| Formula | Symmetry | Case | Method | Remark | Result |
|---|---|---|---|---|---|
| MgVO3 | Cmcm | N substituting for O (2-fold site), 1 in 24 | mBEEF | doubtful: it includes the strain energy of another functional's geometry | substitution energy E_sub 3.7 eV |
| Zn4HfSc3 | P4/mmm, No. 123 | neutral Sc on the Hf site, 32-atom cell, μi = μi(pure element) | PET-OMat-S (machine-learned potential) | - | formation energy -0.3 eV |
| AuCuBa2O4 | P4/mmm, No. 123 | neutral Cu monovacancy, 32-atom cell, μi = μi(pure element) | HSE | doubtful: it includes the strain energy of another functional's geometry | formation energy 3.2 eV |
| CoRh9Cr2 | P4/mmm, No. 123 | Ni incorporated on the Co sublattice, site fraction 1/4 | GGA-PBEsol | - | mean density of states in a window of roughly ±0.4 eV centred on EF 1.151 states/eV per atom; spin polarization around the Fermi energy 9.79 %; cell spin magnetic moment 12.89 μ_B; max. atomic spin moment ms 1.580 μ_B |